Relaxed structures from a DFT study of Ge on As's site at the Ga core of the 30° Shockley partial in GaAs (F-43m)

They can include metastable forms and reference structures, such as a clean host or a free molecule. Learned potentials proposed many of the starting structures, and made any amorphous part.

The defect in the dipole's cell (As287Ga288Ge, charge +1), relaxed in r2SCAN:
576
Lattice="21.4436 -19.6645 0.9696 20.3312 19.6645 -0.8532 0 0 16.0337" pbc="T T T"
Ga 12.507 6.875 -0.27
As 12.533 9.329 -0.29
Ga 28.724 10.226 -0.289
As 17.197 6.128 -0.172
As 24.146 6.132 -0.158
Ga 26.45 6.95 -0.214
As 26.425 9.398 -0.21
Ga 14.855 10.181 -0.195
Ga 21.807 10.21 -0.151
Ga 17.257 3.678 -0.117
Ga 19.515 6.942 -0.147
As 19.493 9.394 -0.148
As 14.902 12.641 -0.148
As 21.813 12.664 -0.107
Ga 17.226 13.475 -0.094
Ga 24.12 13.482 -0.142
As 24.145 15.934 -0.064
As 17.337 15.928 0.023
Ga 19.643 16.778 0.02
As 12.967 -0.461 0.142
Ga 15.211 0.408 0.051
Ga 26.792 -2.831 0.213
Ga 12.985 -2.921 0.287
Ga 10.732 -6.307 0.471
As 10.757 -3.899 0.479
As 8.394 -7.006 0.598
Ga 31.709 -6.202 0.555
Ga 6.106 -2.902 0.727
Ga 34.134 -2.862 0.9
As 6.145 -0.428 0.866
Ga 3.909 0.443 0.974
As 41.243 -0.421 1.114
Ga 38.955 0.417 1.176
As 4.223 2.885 1.21
As 34.2 -0.4 1.285
Ga 6.584 3.683 1.273
As 6.64 6.141 1.375
Ga 34.5 3.752 1.502
As 34.53 6.191 1.533
As 32.202 2.989 1.648
Ga 8.986 6.919 1.566
As 11.428 2.801 1.69
Ga 29.91 6.998 1.66
As 29.894 9.435 1.689
Ga 11.349 10.203 1.663
As 9.584 -0.626 1.767
Ga 13.748 3.652 1.814
Ga 27.667 3.698 1.826
As 13.703 6.101 1.758
As 27.618 6.148 1.777
Ga 16.025 6.931 1.826
Ga 22.986 6.944 1.848
As 16.017 9.385 1.823
As 22.961 9.395 1.848
Ga 25.269 10.211 1.804
As 25.265 12.659 1.842
As 30.071 -0.412 1.856
As 18.426 2.857 1.91
As 25.372 2.869 1.889
Ga 20.734 3.676 1.911
As 20.676 6.127 1.864
Ga 18.339 10.206 1.862
As 18.361 12.66 1.913
Ga 20.676 13.486 1.916
As 23.199 -0.416 2.027
Ga 25.49 0.42 1.98
As 20.744 15.94 2.016
Ga 23.05 16.777 1.979
Ga 30.397 -2.841 2.083
As 16.27 -0.418 2.113
Ga 11.766 0.389 2.078
Ga 18.564 0.409 2.062
As 18.739 -16.785 2.215
Ga 21.051 -15.956 2.182
As 21.026 -3.687 2.181
As 28.065 -3.688 2.196
Ga 16.401 -2.87 2.213
Ga 23.329 -2.866 2.174
As 21.111 -13.501 2.254
Ga 16.503 -12.669 2.313
Ga 23.431 -12.685 2.265
As 16.504 -10.22 2.335
As 23.453 -10.228 2.29
Ga 18.812 -9.408 2.292
Ga 25.778 -9.419 2.332
As 18.787 -6.956 2.272
As 25.773 -6.96 2.298
Ga 21.096 -6.14 2.254
As 14.112 -3.708 2.306
Ga 32.199 0.643 2.333
Ga 14.157 -6.161 2.352
Ga 28.102 -6.148 2.354
Ga 9.558 -3.013 2.41
As 30.457 -10.268 2.494
Ga 11.879 -9.441 2.465
As 11.863 -7 2.496
As 32.836 -6.992 2.613
Ga 7.237 -6.2 2.619
As 7.254 -3.757 2.677
Ga 35.173 -6.179 2.803
Ga 7.499 0.413 2.752
As 35.25 -3.722 2.909
Ga 37.595 -2.895 2.978
As 2.844 -0.422 2.986
Ga 0.562 0.424 3.049
As 37.808 -0.438 3.161
Ga 35.524 0.36 3.25
As 7.799 2.826 3.266
As 35.623 2.851 3.455
Ga 10.172 3.581 3.616
As 10.168 6.067 3.606
Ga 33.382 6.99 3.555
Ga 31.089 3.844 3.658
As 31.053 6.258 3.664
Ga 12.499 6.914 3.728
As 12.507 9.388 3.698
Ga 28.739 10.225 3.714
As 28.845 2.855 3.794
As 17.193 6.12 3.845
As 24.155 6.134 3.845
Ga 26.457 6.965 3.783
As 26.431 9.41 3.793
Ga 14.838 10.208 3.812
Ga 28.914 0.367 3.891
As 14.927 2.845 3.86
As 21.907 2.859 3.92
Ga 17.25 3.668 3.899
Ga 24.204 3.683 3.885
Ga 19.512 6.939 3.866
As 19.496 9.392 3.866
Ga 21.811 10.213 3.861
As 14.862 12.671 3.859
As 21.825 12.668 3.906
Ga 17.193 13.484 3.917
Ga 24.137 13.492 3.868
As 26.624 -0.418 4.004
Ga 22.041 0.41 4.019
As 17.252 15.939 4.022
As 24.195 15.949 3.95
Ga 19.579 16.776 4.024
As 19.754 -0.419 4.052
Ga 15.052 0.403 4.091
As 22.191 -16.78 4.181
Ga 17.585 -15.963 4.234
Ga 24.519 -15.952 4.191
As 17.566 -3.695 4.212
As 24.536 -3.693 4.18
Ga 19.86 -2.869 4.171
Ga 26.857 -2.86 4.178
As 12.729 -0.44 4.201
As 17.643 -13.505 4.3
As 24.588 -13.497 4.273
Ga 19.954 -12.684 4.266
Ga 26.92 -12.687 4.337
As 19.968 -10.228 4.292
Ga 22.285 -9.413 4.289
As 15.328 -6.967 4.34
As 22.267 -6.957 4.265
Ga 17.63 -6.146 4.278
Ga 24.586 -6.147 4.283
As 31.68 -3.589 4.276
Ga 12.938 -2.888 4.299
As 13.051 -10.241 4.436
As 26.955 -10.224 4.353
Ga 15.351 -9.414 4.351
As 29.305 -6.934 4.4
Ga 29.29 -9.412 4.465
Ga 10.674 -6.143 4.488
Ga 31.637 -6.073 4.527
As 10.637 -3.665 4.502
As 8.388 -6.993 4.605
Ga 6.18 -2.901 4.733
As 6.422 -0.437 4.824
Ga 32.261 0.652 4.819
Ga 34.052 -2.848 4.877
Ga 4.098 0.418 4.947
As 41.164 -0.423 5.141
Ga 38.879 0.416 5.215
As 4.254 2.875 5.21
As 34.377 -0.431 5.276
Ga 6.601 3.677 5.267
As 6.651 6.139 5.372
Ga 34.515 3.754 5.474
As 34.537 6.193 5.538
As 32.23 2.973 5.609
Ga 8.99 6.928 5.568
As 11.386 2.784 5.721
Ga 29.905 7.006 5.693
As 29.892 9.442 5.708
Ga 11.33 10.26 5.661
Ga 13.722 3.647 5.828
Ga 27.657 3.703 5.767
As 13.679 6.112 5.763
As 27.613 6.153 5.771
Ga 16.011 6.934 5.833
As 16.001 9.393 5.826
Ga 25.27 10.206 5.811
As 30.227 -0.337 5.879
As 18.434 2.854 5.915
As 25.367 2.865 5.886
Ga 20.74 3.675 5.915
As 20.682 6.124 5.87
Ga 22.99 6.941 5.85
As 22.964 9.391 5.855
Ga 18.328 10.208 5.867
As 18.347 12.664 5.915
As 25.264 12.652 5.855
Ga 20.667 13.488 5.917
As 23.179 -0.419 6.042
Ga 18.582 0.407 6.03
Ga 25.462 0.414 5.99
As 20.722 15.944 6.005
Ga 23.039 16.784 5.968
As 16.297 -0.429 6.058
As 18.721 -16.786 6.226
Ga 21.038 -15.955 6.194
As 21.027 -3.69 6.183
As 28.06 -3.662 6.229
Ga 16.401 -2.879 6.204
Ga 23.331 -2.869 6.153
Ga 30.377 -2.771 6.176
As 21.105 -13.5 6.264
Ga 16.508 -12.667 6.318
Ga 23.425 -12.678 6.275
As 16.506 -10.218 6.347
As 23.453 -10.222 6.299
Ga 18.814 -9.407 6.302
Ga 25.779 -9.413 6.344
As 18.789 -6.955 6.285
As 25.774 -6.951 6.307
Ga 14.162 -6.165 6.345
Ga 21.099 -6.142 6.263
As 14.114 -3.714 6.283
Ga 11.625 0.382 6.275
Ga 11.879 -9.444 6.439
As 11.866 -7.005 6.437
Ga 28.099 -6.128 6.367
As 30.455 -10.258 6.5
As 32.786 -6.919 6.601
Ga 7.235 -6.213 6.636
Ga 9.529 -3.009 6.628
As 7.235 -3.774 6.722
Ga 35.133 -6.148 6.822
As 35.16 -3.687 6.931
As 2.876 -0.414 6.924
Ga 37.524 -2.878 6.994
Ga 0.587 0.422 7.005
Ga 7.355 0.436 6.953
As 37.713 -0.418 7.213
As 9.518 -0.616 7.259
Ga 35.423 0.452 7.325
As 7.762 2.855 7.295
As 35.602 2.906 7.473
Ga 10.151 3.603 7.638
Ga 31.089 3.738 7.642
As 10.158 6.085 7.616
Ga 33.377 6.998 7.56
As 31.073 6.187 7.662
Ga 12.487 6.945 7.733
As 12.488 9.429 7.703
Ga 28.726 10.225 7.725
Ga 28.943 0.518 7.789
As 28.795 2.943 7.784
As 17.2 6.128 7.844
Ga 26.45 6.952 7.786
As 26.427 9.398 7.8
Ga 14.828 10.222 7.817
As 14.95 2.844 7.855
As 21.904 2.855 7.927
Ga 17.259 3.679 7.899
Ga 24.204 3.682 7.886
As 24.148 6.13 7.852
Ga 19.518 6.941 7.869
As 19.495 9.393 7.868
Ga 21.81 10.209 7.865
As 14.846 12.686 7.863
As 21.814 12.662 7.908
Ga 17.184 13.492 7.918
Ga 24.122 13.48 7.873
As 26.671 -0.39 7.98
Ga 22.004 0.405 8.029
As 17.234 15.948 8.017
As 24.149 15.933 7.95
Ga 19.576 16.78 8.024
Ga 26.78 -2.841 8.15
As 19.71 -0.418 8.066
Ga 15.213 0.407 8.068
As 22.196 -16.783 8.18
Ga 17.584 -15.957 8.249
Ga 24.525 -15.955 8.189
As 17.551 -3.691 8.219
As 24.49 -3.691 8.183
Ga 19.848 -2.867 8.172
As 12.969 -0.461 8.159
As 17.641 -13.501 8.31
As 24.59 -13.5 8.273
Ga 19.953 -12.683 8.277
Ga 26.925 -12.698 8.34
As 19.971 -10.227 8.302
Ga 22.286 -9.413 8.3
As 22.272 -6.957 8.276
Ga 17.619 -6.143 8.287
Ga 24.592 -6.148 8.294
Ga 12.988 -2.921 8.304
As 13.031 -10.219 8.444
As 26.952 -10.232 8.363
Ga 15.34 -9.412 8.359
As 15.313 -6.962 8.351
As 29.291 -6.941 8.412
As 31.657 -3.582 8.361
Ga 29.286 -9.423 8.479
Ga 10.734 -6.307 8.487
As 10.761 -3.898 8.496
As 8.397 -7.008 8.614
Ga 31.608 -6.079 8.581
Ga 6.11 -2.9 8.742
As 6.145 -0.426 8.881
Ga 34.021 -2.784 8.954
Ga 3.908 0.444 8.991
As 41.225 -0.421 9.128
Ga 38.936 0.413 9.192
As 4.225 2.886 9.227
As 34.194 -0.351 9.304
Ga 6.586 3.687 9.29
As 6.641 6.145 9.393
Ga 34.495 3.755 9.513
As 34.529 6.194 9.548
Ga 8.987 6.927 9.586
As 11.429 2.804 9.704
As 32.189 3.007 9.665
As 13.697 6.118 9.745
Ga 29.911 7.003 9.674
As 29.895 9.44 9.706
Ga 11.322 10.286 9.688
Ga 29.986 -2.618 9.761
As 9.585 -0.625 9.784
Ga 13.745 3.664 9.816
Ga 27.647 3.728 9.812
As 27.613 6.169 9.783
Ga 16.021 6.941 9.833
As 16.008 9.397 9.821
Ga 25.273 10.206 9.818
As 29.992 -0.244 9.877
As 18.43 2.854 9.924
As 25.363 2.876 9.894
Ga 20.739 3.673 9.925
As 20.68 6.124 9.879
Ga 22.99 6.941 9.861
As 22.965 9.392 9.863
Ga 18.332 10.212 9.869
As 18.351 12.668 9.912
As 25.268 12.655 9.856
Ga 20.67 13.488 9.922
As 23.187 -0.413 10.031
Ga 25.471 0.429 9.965
As 20.727 15.943 10.003
Ga 23.039 16.777 9.98
As 16.274 -0.421 10.127
Ga 11.767 0.391 10.094
Ga 18.568 0.407 10.075
As 18.731 -16.788 10.23
Ga 21.045 -15.958 10.198
As 21.011 -3.69 10.185
As 27.91 -3.702 10.244
Ga 16.405 -2.872 10.227
Ga 23.304 -2.861 10.164
As 21.108 -13.503 10.271
Ga 16.503 -12.668 10.328
Ga 23.428 -12.687 10.282
As 23.45 -10.229 10.309
Ga 18.812 -9.409 10.308
As 18.787 -6.957 10.288
As 25.77 -6.96 10.326
Ga 21.096 -6.142 10.268
As 14.116 -3.708 10.322
As 16.504 -10.22 10.351
Ga 25.776 -9.423 10.357
Ga 14.158 -6.16 10.368
Ga 28.109 -6.175 10.398
Ga 9.561 -3.013 10.427
Ga 32.202 0.666 10.354
As 30.453 -10.256 10.517
Ga 11.88 -9.44 10.481
As 11.865 -6.999 10.513
Ga 7.239 -6.201 10.634
As 32.767 -6.876 10.673
As 7.257 -3.758 10.691
Ga 35.129 -6.137 10.835
Ga 7.498 0.412 10.768
As 35.14 -3.678 10.978
Ga 37.523 -2.885 11.007
As 2.838 -0.423 10.998
Ga 0.555 0.422 11.062
As 37.797 -0.434 11.186
Ga 35.523 0.38 11.288
As 7.799 2.824 11.282
As 35.618 2.866 11.473
Ga 10.172 3.579 11.631
As 10.168 6.062 11.62
Ga 33.385 6.994 11.573
Ga 31.089 3.864 11.681
As 31.052 6.273 11.684
Ga 12.503 6.906 11.723
As 12.513 9.373 11.684
Ga 28.739 10.226 11.732
As 28.81 2.951 11.805
Ga 26.458 6.962 11.804
As 26.432 9.409 11.812
Ga 14.839 10.207 11.817
Ga 28.808 0.509 11.901
As 14.928 2.846 11.864
As 21.909 2.859 11.938
Ga 17.251 3.668 11.91
Ga 24.205 3.684 11.903
As 17.192 6.121 11.851
As 24.155 6.134 11.863
Ga 19.512 6.938 11.877
As 19.495 9.393 11.873
Ga 21.811 10.212 11.873
As 14.872 12.67 11.853
As 21.824 12.668 11.912
Ga 17.202 13.487 11.923
Ga 24.137 13.489 11.879
As 26.568 -0.382 12.017
Ga 22.041 0.41 12.037
As 17.273 15.943 12.011
As 24.19 15.947 11.953
Ga 19.593 16.776 12.019
As 19.754 -0.418 12.069
Ga 15.055 0.404 12.101
As 22.187 -16.782 12.195
Ga 24.516 -15.954 12.207
As 17.568 -3.694 12.229
As 24.448 -3.697 12.192
Ga 19.863 -2.868 12.189
Ga 26.713 -2.818 12.207
As 12.732 -0.44 12.216
Ga 17.584 -15.96 12.251
As 17.642 -13.503 12.317
As 24.585 -13.5 12.29
Ga 19.953 -12.685 12.284
As 19.965 -10.229 12.31
Ga 22.28 -9.415 12.308
As 22.26 -6.96 12.285
Ga 24.578 -6.152 12.309
Ga 17.63 -6.145 12.294
Ga 12.941 -2.888 12.316
Ga 26.917 -12.693 12.356
As 26.951 -10.231 12.377
Ga 15.353 -9.412 12.368
As 15.328 -6.966 12.357
As 29.324 -6.948 12.446
As 13.053 -10.238 12.453
Ga 29.286 -9.425 12.496
Ga 10.674 -6.143 12.505
As 10.639 -3.665 12.519
As 8.387 -6.993 12.623
Ga 6.176 -2.903 12.743
Ga 31.671 -6.144 12.771
As 6.42 -0.44 12.838
Ga 32.267 0.651 12.833
Ga 4.095 0.415 12.961
Ga 34.168 -2.834 13.118
As 41.167 -0.424 13.157
Ga 38.883 0.419 13.237
As 4.25 2.87 13.224
As 34.392 -0.4 13.328
Ga 6.598 3.668 13.283
As 6.647 6.127 13.389
Ge 31.953 -3.811 13.536
Ga 34.514 3.754 13.499
As 32.225 2.973 13.627
As 34.536 6.193 13.558
Ga 8.987 6.907 13.587
As 11.386 2.779 13.736
Ga 29.904 7.01 13.718
As 29.892 9.445 13.728
Ga 11.38 10.111 13.712
As 30.137 -0.178 13.846
Ga 13.725 3.637 13.836
Ga 27.65 3.714 13.824
As 13.683 6.097 13.765
As 27.611 6.161 13.805
Ga 16.013 6.925 13.842
As 16.008 9.383 13.829
Ga 25.269 10.204 13.83
Ga 29.991 -2.552 13.861
As 18.434 2.856 13.931
As 25.36 2.876 13.915
Ga 20.741 3.675 13.935
As 20.68 6.125 13.886
Ga 22.989 6.941 13.87
As 22.961 9.391 13.872
Ga 18.333 10.204 13.877
As 18.359 12.66 13.919
As 25.26 12.651 13.872
Ga 20.676 13.488 13.928
Ga 18.584 0.408 14.049
Ga 25.444 0.43 14.032
As 20.735 15.944 14.007
Ga 23.047 16.781 13.977
As 16.298 -0.425 14.074
As 23.168 -0.416 14.07
As 18.722 -16.783 14.242
Ga 21.038 -15.954 14.209
As 21.016 -3.689 14.211
As 27.892 -3.666 14.228
Ga 16.405 -2.876 14.223
Ga 23.315 -2.865 14.202
As 21.105 -13.5 14.281
Ga 16.507 -12.667 14.336
Ga 23.424 -12.679 14.292
As 23.449 -10.223 14.317
Ga 18.812 -9.407 14.32
As 18.785 -6.955 14.304
As 25.77 -6.95 14.334
Ga 21.093 -6.142 14.283
As 14.116 -3.713 14.301
Ga 11.624 0.379 14.29
As 16.505 -10.219 14.365
Ga 25.775 -9.414 14.365
Ga 14.162 -6.164 14.363
Ga 28.104 -6.145 14.39
As 30.465 -10.287 14.523
Ga 11.88 -9.444 14.457
As 11.867 -7.004 14.454
Ga 9.525 -3.011 14.644
As 32.894 -7.127 14.681
Ga 7.231 -6.213 14.653
As 7.229 -3.774 14.737
Ga 35.196 -6.194 14.853
As 2.881 -0.417 14.939
As 35.395 -3.732 15.009
Ga 37.678 -2.879 15.044
Ga 0.594 0.423 15.019
Ga 7.351 0.43 14.969
As 37.733 -0.414 15.239
As 9.517 -0.619 15.275
As 7.759 2.847 15.311
Ga 35.437 0.459 15.372
As 35.61 2.911 15.498
As 10.16 6.065 15.636
Ga 33.376 6.995 15.581
Ga 10.148 3.59 15.656
Ga 31.091 3.73 15.671
As 31.073 6.181 15.682
As 28.804 2.917 15.831
Ga 28.94 0.482 15.902
As 14.947 2.845 15.874
Ga 24.203 3.684 15.921
As 26.661 -0.391 16.015
As 21.903 2.857 15.951
As 19.711 -0.415 16.09
Ga 22.006 0.407 16.062
As 22.198 -16.782 16.195
Ga 24.526 -15.956 16.204
As 17.551 -3.688 16.242
As 24.499 -3.687 16.224
Ga 19.85 -2.866 16.203
Ga 17.591 -15.954 16.268
As 17.643 -13.499 16.328
As 24.591 -13.501 16.289
Ga 19.954 -12.682 16.295
As 19.97 -10.227 16.319
Ga 22.284 -9.412 16.318
As 22.266 -6.956 16.293
Ga 17.617 -6.141 16.306
Ga 24.583 -6.143 16.318
As 31.863 -3.752 16.256
Ga 26.925 -12.701 16.355
As 26.958 -10.235 16.376
Ga 15.34 -9.413 16.378
As 15.312 -6.962 16.369
As 29.327 -6.944 16.427
As 13.03 -10.221 16.462
Ga 29.294 -9.423 16.487
